Computed values

According to r2SCAN+rVV10, C13H18ClNO2S (P-1) has a conduction-band effective mass at 8° from [11−1] of 7.5 m₀ and a conduction-band effective mass at 31° from [1−11] of 17 m₀.

At the r²SCAN level, MoAgRbO4 (P2_1/m) shows a m_e* along b of 1.5 m₀, an effective electron mass at 4° to the c direction of 2.3 m₀ and a m_e* (4° from a*) of 14 m₀.

At the r2SCAN+rVV10 level, Fr4CdBi2 (R-3m) shows a m_e* in the ab plane of 0.19 m₀ and a c-axis electron effective mass of 0.22 m₀.

At the r2SCAN+rVV10 level, MnGdRbTe3 (Cmcm) shows a c-axis electron effective mass of 2.8 m₀, an electron effective mass along the a axis of 2.9 m₀ and a m_e* along b of 18 m₀.

At the r²SCAN level, NbZnLaBaO6 (P1) shows a conduction-band effective mass at 3° from [101] of 1.3 m₀, a conduction-band effective mass at 8° from [10−1] of 5.1 m₀ and an electron effective mass at 7° from the normal to the ac plane of 9.2 m₀.

According to r²SCAN, Ba2AlRuO6 (R-3m) has a m_e* in the ab plane of 2.1 m₀ and a c-axis electron effective mass of 13 m₀.

At the r²SCAN level, CuBi2KS4 (Cmc2_1) shows an electron effective mass along the a axis of 0.17 m₀, a m_e* along b of 0.50 m₀ and a c-axis electron effective mass of 2.3 m₀.

At the r²SCAN level, ReCa3H7 (P6_3/mmc) shows a m_e* in the ab plane of 1.2 m₀ and a c-axis electron effective mass of 0.76 m₀.

At the r²SCAN level, BaTb2PdO5 (P4/mbm) shows a m_e* in the ab plane of 5.3 m₀ and a c-axis electron effective mass of 1.9 m₀.

At the r²SCAN level, PtAc4LiO8 (Cmmm) shows an electron effective mass along the a axis of 3.8 m₀ and a c-axis electron effective mass of 3.8 m₀.

According to r²SCAN, La6MoO12 (R-3) has a m_e* in the ab plane of 20 m₀ and a c-axis electron effective mass of 10 m₀.

According to r2SCAN+rVV10, ScCaKBr6 (P-31c) has a m_e* in the ab plane of 22 m₀ and a c-axis electron effective mass of 32 m₀.